## C20H16N2O2 [P-1]
r2SCAN with spin–orbit coupling results
E_g (r2SCAN+SOC): 2.30 eV

## triclinic C₁₂H₁₆O₆ [#2]
r2SCAN with spin–orbit coupling results
E_g (r2SCAN+SOC): 5.29 eV

## Rb2Cd2PoO6 [C2/m]
r2SCAN with spin–orbit coupling results
E_g (r2SCAN+SOC): 1.49 eV

## orthorhombic RbTl₂PbBr₅ [#71]
r2SCAN with spin–orbit coupling results
E_g (r2SCAN+SOC): 2.07 eV

## orthorhombic perovskite CaTiO₃
r2SCAN with spin–orbit coupling results
E_g (r2SCAN+SOC): 2.81 eV
measured: band gap = 3.5 eV (powder)

## AgN2HO6 [C2/c]
r2SCAN with spin–orbit coupling results
E_g (r2SCAN+SOC): 3.01 eV

## monoclinic CsGaTe₂ [#15]
r2SCAN with spin–orbit coupling results
E_g (r2SCAN+SOC): 1.71 eV

## C11H9ClN2O2 [P-1]
r2SCAN with spin–orbit coupling results
E_g (r2SCAN+SOC): 3.19 eV